First-principles data

BaPt2As (space group I-42d) was studied in r2SCAN, where its E_form equals -0.90 eV/atom. Within LDA, Co1 Cu1 Ru1 (space group No. 25) is found to have an electronic density of states near the Fermi level (within about 0.2 eV) of 1.269 states/eV per atom, a DOS spin polarization near E_F of -40.83 % and a largest atomic spin magnetic moment of 1.504 μB. Within LDA, B3 In1 N1 P3 (space group No. 6) is found to have an electronic density of states near the Fermi level (within about 0.2 eV) of 0.206 states/eV per atom. β-lead monoxide (pressurized to 2 GPa) was studied in HSEsol, where its calculated band gap equals 2.86 eV. As measured, PbO (massicot, Pbcm) at ambient pressure has a band gap of 2.8 eV. Within PET-OMAD-S (machine-learned potential), Ga4 In3 N7 (space group No. 160) is found to have an elastic stiffness coefficient c44 of 57.48 GPa, a ν_H of 0.301, an empirically predicted hardness H_V of 10.54 GPa, a polycrystalline longitudinal sound velocity of 6.133 km/s, a S-wave velocity of the polycrystalline material of 3.272 km/s and a Debye temperature Θ_D from the average sound velocity of 461.3 K. Cd4 Mg1 Te7 Zn2 (space group No. 44) was studied in PBEsol, where its V/N equals 32.2 Å3/atom. Within MACE-MPA-0 (machine-learned potential), Co3 Fe1 Pd1 (space group No. 2) (under uniaxial strain of +1% in the [010] direction) is found to have a V/N of 12.3 Å3/atom. Co1 Cu1 Ir1 Ti1 (space group No. 93) was studied in r2SCAN, where its D_calc equals 11.43 g cm⁻³, its average nearest-neighbor distance ⟨d_NN⟩ equals 2.546 angstrom, its cell parameter a equals 5.933 angstrom, its lattice constant c equals 5.983 angstrom and its mean bond length between the Cu site and its 8 nearest neighbours equals 2.566 angstrom. Within vdW-DF-cx, Nb1 Se2 Te2 Zr1 (space group No. 8) is found to have an electronic density of states near the Fermi level (within about 0.2 eV) of 0.561 states/eV per atom. Ag1 Ti1 (space group No. 221) was studied in r2SCAN, where its electronic density of states near the Fermi level (within about 0.2 eV) equals 0.760 states/eV per atom, its ⟨v_F⟩ equals 3.760 10⁵ m/s, its DOS spin polarization near E_F equals 10.35 % and its largest atomic spin magnetic moment equals 0.922 μB. Within HSE06, B1 In1 Li2 S4 (space group No. 42) (remark: doubtful: it includes the strain energy of another functional's geometry) is found to have an energy relative to the ordered I4̄ structure of 29.46 meV/atom. P1 Re3 (space group No. 82) was studied in SevenNet-l3i5 (machine-learned potential), where its incompressibility equals 262 GPa.